Compound, Space group, Case, Method, Remark, Result
orthorhombic IrSi, Pnma, "Cr incorporated on the Ir sublattice, Δμi ≤ 0 and vacancy E_f ≥ 0 as the only bounds on the rich limits, no limits from other compounds", optB86b-vdW on r2SCAN geometries, not checked against measurements, heat of solution of bulk chromium at the Ir-rich limit 1.06 eV; heat of solution of bulk chromium at the Si-rich limit -0.23 eV
tetragonal Ru₂Al₃, I4/mmm, "Ta incorporated on the Ru sublattice, Δμi ≤ 0 and vacancy E_f ≥ 0 as the only bounds on the rich limits, no limits from other compounds", PBEsol on r2SCAN geometries, not checked against measurements, heat of solution of bulk tantalum at the Ru-rich limit 1.70 eV; heat of solution of bulk tantalum at the Al-rich limit 0.02 eV
hexagonal V₂AlC, P6₃/mmc, "nitrogen trapped by the vanadium vacancy, N coordination: 3 Al + 2 V, vacancy E_f included, N ref.: NH₃ with H₂ evolved, V ref.: pure element", PBEsol on rescaled r2SCAN geometries, not checked against measurements, solution energy E_sol excluding zero-point energy 4.24 eV; heat of solution with the ZPE correction calculated in r2SCAN 3.84 eV
cubic RuTi, Pm-3m, "V_Ti–Cl complex, Cl coordination: 8 Ru + 5 Ti, vacancy E_f included, Cl ref.: HCl with H₂ evolved, Ti ref.: pure element", RPBE on rescaled r2SCAN geometries, not checked against measurements, solution energy E_sol excluding zero-point energy 5.62 eV; heat of solution with the ZPE correction calculated in r2SCAN 5.61 eV
trigonal Ni₂Al₃, P-3m1, Zr incorporated on the Ni sublattice, r2SCAN, not checked against measurements, "Zr impurity formation energy, referenced to bulk Zr and bulk Ni 2.78 eV"
cubic RhAl, Pm-3m, "Ru incorporated on the Al sublattice, Δμi ≤ 0 and vacancy E_f ≥ 0 as the only bounds on the rich limits, no limits from other compounds", PBEsol on r2SCAN geometries, not checked against measurements, heat of solution of bulk ruthenium at the Rh-rich limit 1.62 eV; heat of solution of bulk ruthenium at the Al-rich limit 3.55 eV
RuSi, Pm-3m, "Br trapped at a vacancy of Ru, Br next to 8 Si and 4 Ru, including the vacancy's formation, Br taken from HBr with release of H2, removed Ru referred to the pure element", RPBE on rescaled r2SCAN geometries, not checked against measurements, solution energy E_sol excluding zero-point energy 7.84 eV; heat of solution with the ZPE correction calculated in r2SCAN 7.85 eV
hexagonal NbN, P-6m2, "Ca incorporated on the Nb sublattice, Δμi ≤ 0 and vacancy E_f ≥ 0 as the only bounds on the rich limits, no limits from other compounds", optB86b-vdW on r2SCAN geometries, not checked against measurements; a structure wasn't relaxed in its final electronic state, heat of solution of bulk calcium at the Nb-rich limit 2.35 eV; heat of solution of bulk calcium at the N-rich limit -0.32 eV
GeO₂ glass, -, "one triplet O2 molecule, min.-energy site, 1 cell, d(center–nearest atom) = 3.15 Å in pristine glass, min. contact d(O···O) = 3.05 Å", PBE0-D3(BJ) on r2SCAN+rVV10 geometries, not checked against measurements; a learned potential made the glass; the search can miss sites where the gas takes an electron or reacts, incorporation energy relative to the isolated gas species (negative if bound) -0.24 eV
tetragonal NbAl₃, I4/mmm, "Mo incorporated on the Al sublattice, most stable of the symmetry-inequivalent sites", PBEsol on r2SCAN geometries, not checked against measurements, "Mo impurity formation energy, referenced to bulk Mo and bulk Al 2.05 eV"
cubic WN, Pm-3m, Pd incorporated on the W sublattice, r2SCAN, not checked against measurements, "Pd impurity formation energy, referenced to bulk Pd and bulk W 3.36 eV"
an extra La atom in silicon-rich hydrogenated amorphous silicon nitride (SiN:H) with 13% H, -, "charge +2, Fermi level at mid-gap, mean over cells' lowest sites", r2SCAN, not checked against measurements; the glass is a bond-switching model; charge or spin leaves the guest in some cells, heat of solution relative to bulk La -0.06 eV; solution energy referenced to the isolated La atom -3.99 eV
tetragonal Ta₄N₃, I4/mmm, "Ca incorporated on the Ta sublattice, ordered-vacancy NaCl-type structure, most stable of the symmetry-inequivalent sites", PBEsol on r2SCAN geometries, not checked against measurements, "Ca impurity formation energy, referenced to bulk Ca and bulk Ta 0.10 eV"
As₂Se₃ glass, -, "one N2 molecule, lowest-energy interstitial site of one cell, centre 2.84 Å from the nearest pristine host atom, shortest contact with the host N···Se 3.15 Å", r2SCAN+rVV10, not checked against measurements; a learned potential made the glass, incorporation energy relative to the isolated gas species (negative if bound) -0.06 eV; ZPE correction to the solution energy 0.03 eV
ZrN, Fm-3m, Mg on Zr's site, optB86b-vdW on r2SCAN geometries, not checked against measurements, "Mg impurity formation energy, referenced to bulk Mg and bulk Zr 1.40 eV"
interstitial Ir in amorphous AlN, -, "total charge +2, EF halfway between the band edges, sample mean over cells with the metal at each cell's lowest-energy site", HSE06 on r2SCAN geometries, not checked against measurements; a learned potential made the glass; charge or spin leaves the guest in some cells, solution energy referenced to the isolated Ir atom -3.03 eV
an extra K atom in amorphous TeO2, -, "charge +1, Fermi level at mid-gap, mean over cells' lowest sites", DD-PBE0 on r2SCAN geometries, not checked against measurements; a learned potential made the glass, solution energy referenced to the isolated K atom -2.96 eV
orthorhombic MoN, Pnma, "Cd incorporated on the Mo sublattice, Δμi ≤ 0 and vacancy E_f ≥ 0 as the only bounds on the rich limits, no limits from other compounds", r2SCAN, "not checked against measurements; the perfect host can distort, which makes this less sure", heat of solution of bulk cadmium at the Mo-rich limit 3.22 eV; heat of solution of bulk cadmium at the N-rich limit 2.19 eV
hexagonal WC, P-6m2, "Pd incorporated on the W sublattice, Δμi ≤ 0 and vacancy E_f ≥ 0 as the only bounds on the rich limits, no limits from other compounds", RPBE on r2SCAN geometries, not checked against measurements, heat of solution of bulk palladium at the W-rich limit 3.56 eV; heat of solution of bulk palladium at the C-rich limit 3.15 eV
amorphous GeSe2, -, "one HF molecule, at one cell's lowest site, centred 3.02 Å from the nearest atom of the undisturbed glass, closest contact H to Se 2.25 Å", r2SCAN+rVV10, not checked against measurements; a learned potential made the glass, incorporation energy relative to the isolated gas species (negative if bound) -0.44 eV; ZPE correction to the solution energy 0.04 eV
orthorhombic ZrSi₂, Cmcm, "V_Si–S complex, most stable of the nonequivalent Si vacancy sites, S with 8 Si and 4 Zr neighbors, including vacancy formation, S uptake from H₂S with H₂ evolution, Si chemical potential set by pure Si", PBEsol on rescaled r2SCAN geometries, not checked against measurements, solution energy E_sol excluding zero-point energy 0.70 eV; heat of solution with the ZPE correction calculated in r2SCAN 0.60 eV
hexagonal Ti₅Si₃, P6₃/mcm, "Mg incorporated on the Si sublattice, Δμi ≤ 0 and vacancy E_f ≥ 0 as the only bounds on the rich limits, no limits from other compounds", r2SCAN, not checked against measurements, heat of solution of bulk magnesium at the Ti-rich limit 1.44 eV; heat of solution of bulk magnesium at the Si-rich limit 3.62 eV
interstitial Ru in a-SiCN:H with 21 at.% H, -, "total charge +3, EF halfway between the band edges, sample mean over cells with the metal at each cell's lowest-energy site", r2SCAN, not checked against measurements; the glass is a bond-switching model; charge or spin leaves the guest in some cells; the guest binds to a flaw of the glass in some cells; the glass settled further in some cells, heat of solution relative to bulk Ru 5.74 eV; solution energy referenced to the isolated Ru atom -0.54 eV
cubic Mo₃Al, Pm-3n, "V_Mo–C complex, C coordinated by 4 Mo and 2 Al, vacancy formation energy included, C from CH₄ releasing H₂, removed Mo referenced to elemental Mo", RPBE on rescaled r2SCAN geometries, not checked against measurements, solution energy E_sol excluding zero-point energy 5.30 eV; heat of solution with the ZPE correction calculated in r2SCAN 4.72 eV